Q: What does DFT-HSE06 give for SrRhGa₃ (I4mm, tetragonal)?
A: The calculated E_g is 0.00 eV.

Q: What does HSE12s give for HfSn2S4Se2 (P-3m1)?
A: The calculated E_g is 1.52 eV.